First-principles data

Crystal; Symmetry; System; Method; Remark; top zone-centre optical mode [cm^-1]
AlScIn2N4; C2/m; -; PBEsol; without LO-TO splitting; 618
tetragonal ScHfCu₂; I4/mmm; -; PBEsol; without LO-TO splitting; 226
Hf2CuNi3Al2; P-4m2; -; PET-OMat-S (machine-learned potential); without LO-TO splitting; 288
L12 ZrIr₃; -; -; PBEsol; without LO-TO splitting; 213
zinc-blende magnesium selenide; F4̄3m; -; PBEsol+D4; without LO-TO splitting; 277
hexagonal AgCuAl₂O₄; P6̄m2; (0001) plane strained biaxially by -2.4%; PBEsol; without LO-TO splitting; 839
tetragonal HfCl₄ (hafnium(IV) chloride); I4̄2m; at the lattice parameters of TiCl₄; r²SCAN+D3(BJ); without LO-TO splitting; 384
tetragonal NaK₂Br₃; I4/mmm; at the lattice parameters of NaK₂Cl₃; PBEsol; without LO-TO splitting; 191